Computed values

[r²SCAN] an O vacancy near the interface of amorphous SiO2 on amorphous InGaZnO4 (model 2), 0.4 Å into the amorphous SiO2 from interface 1, at a site bonded to 2 In + 1 Si (remark: one site in one model; includes a wider rearrangement of the stack; the same calculation in HSE06 missed its lab check): effective correlation energy U_eff at charge state +1 = -0.22 eV
[r²SCAN] N_O defect in a-In-Ga-Zn-O with a cation ratio of In:Ga:Zn = 4:1:1, at the oxygen site with four indium nearest neighbours at 2.12, 2.15, 2.17 and 2.20 Å prior to defect formation (remark: a learned potential made the glass; not checked against measurements, and a related check on crystals missed; a single hole may be bound too weakly; one site in one model): correlation energy U including structural relaxation = -0.25 eV
[TASK] O vacancy near the amorphous Al₂O₃/amorphous In₃GaZn₂O₈ interface, 1.4 Å from interface 2 in a-Al₂O₃, coordinated by 3 Al (remark: one site in one model; a nearby site is lower; a lower state of another sort isn't counted; includes a wider rearrangement of the stack; not converged with the cell's size; a lower structure may be missing; the same calculation in HSE06 missed its lab check): effective correlation energy U_eff at charge state +1 = -0.15 eV
[HISS] H_i close to the Si(001)–Si₃N₄ boundary, d = 8.5 Å into Si from interface 1, 2-fold Si coordination for q = +1, 1-fold for q = -1 (remark: one site in one model; the same calculation in HSE06 missed its lab check): effective correlation energy U_eff at charge state 0 = -0.15 eV
[DD-PBE0] interstitial O in a-InGaZnO₄ at a reduced density of 5.24 g/cm³, site whose relaxed q = 0 state is a peroxy group, bonds in Å: first O to Ga 1.93 and In 2.28, second O to Zn 1.96 and In 2.22 (remark: a learned potential made the glass; not checked against measurements, and a related check on crystals missed; a single hole may be bound too weakly; one site in one model; a lower form of another sort isn't counted): correlation energy U including structural relaxation = -0.62 eV
[HSE06 (relaxed in HSE06)] substitutional N on the O site in amorphous Ga-Zn-O (Ga:Zn = 2:1), at an O site with original bond lengths of 1.82 and 1.84 Å (Ga–O) and 1.95 Å (Zn–O) (remark: a learned potential made the glass; not checked against measurements, and a related check on crystals missed; one site in one model): correlation energy U including structural relaxation = 0.43 eV
[TASK] SiO₂/Si(111), Si dangling bond (backed by three Si, a centre of the Pb family) near the interface, located in Si, interface 2 at a distance of 0.8 Å (remark: one site in one model; the same calculation in HSE06 failed its lab check): effective correlation energy U_eff at charge state 0 = 0.94 eV
[HSE06] N_O defect in a-In-Ga-Zn-O with a cation ratio of In:Ga:Zn = 1:4:1, in place of an O atom that had three Ga nearest neighbors at 1.85, 1.91 and 2.01 Å (remark: a learned potential made the glass; not checked against measurements, and a related check on crystals missed; a single hole may be bound too weakly; one site in one model): correlation energy U including structural relaxation = -0.60 eV
[TASK] an O vacancy near the interface of SiO2 on Si0.75Ge0.25(001) strained to Si, 4.5 Å into the amorphous SiO2 from interface 2, at a site bonded to 2 Si (remark: one site in one model; not converged with the cell's size; the same calculation in HSE06 missed its lab check): effective correlation energy U_eff at charge state +1 = -2.20 eV
[TASK] interstitial O near the a-Al₂O₃/a-InGa₃Zn₂O₈ interface, 1.6 Å deep in the amorphous InGa₃Zn₂O₈ measured from interface #2, number of bonds: 1 to O for charge +2 e, 2 to Ga and 1 to Zn for charge -2 e (remark: one site in one model; includes a wider rearrangement of the stack; not converged with the cell's size; the same calculation in HSE06 missed its lab check): effective correlation energy U_eff at charge state +1 = 0.17 eV
[TASK] interstitial H near the interface of amorphous HfO2 on amorphous In3GaZn2O8, 3.0 Å into the amorphous In3GaZn2O8 from interface 1, bonded to 1 O at charge +1, bonded to 1 Ga + 1 In at charge -1 (remark: one site in one model; the same calculation in HSE06 missed its lab check): effective correlation energy U_eff at charge state 0 = -4.10 eV
[HISS] N on O's site in amorphous Ga2O3, at an O site originally bonded to Ga at 1.86 Å, Ga at 1.89 Å, Ga at 1.96 Å (remark: a learned potential made the glass; not checked against measurements, and a related check on crystals missed; a single hole may be bound too weakly; one site in one model): correlation energy U including structural relaxation = 0.39 eV
[HSE06] missing oxygen atom near the interface of o-Hf₀.₅Zr₀.₅O₂(100) on a-SiO₂, d = 4.5 Å from interface 2 into the orthorhombic Hf₀.₅Zr₀.₅O₂ layer, nearest neighbours 1 Hf, 2 Zr (remark: one site in one model; this method missed its lab check): effective correlation energy U_eff at charge state +1 = 0.36 eV, effective correlation energy U_eff at charge state 0 = 1.08 eV, effective correlation energy U_eff at charge state -1 = -0.01 eV
[HISS] N_O defect in a-In-Ga-Zn-O with a cation ratio of In:Ga:Zn = 1:1:4, where the host O had bonds of 1.83 Å to Ga, 1.98 Å to Zn and 2.05 Å to In (remark: a learned potential made the glass; not checked against measurements, and a related check on crystals missed; a single hole may be bound too weakly; one site in one model): correlation energy U including structural relaxation = 0.49 eV
[TASK] interstitial H near the a-Al₂O₃/a-InGaZnO₄ interface, site in a-InGaZnO₄ at 2.1 Å from interface no. 1, bound to 1 O in the +1 state and to 1 Zn in the -1 state (remark: one site in one model; the same calculation in HSE06 missed its lab check): effective correlation energy U_eff at charge state 0 = -4.60 eV
[HSE06 (relaxed in HSE06)] O interstitial in 3:2:1 (In:Ga:Zn) amorphous In-Ga-Zn oxide, at a site where it rests at charge 0 as a peroxide ion, with O bonded to In at 2.35 Å, In at 2.38 Å, In at 2.44 Å, and O bonded to In at 2.13 Å, In at 2.17 Å, In at 2.43 Å (remark: a learned potential made the glass; not checked against measurements, and a related check on crystals missed; one site in one model): correlation energy U including structural relaxation = -0.08 eV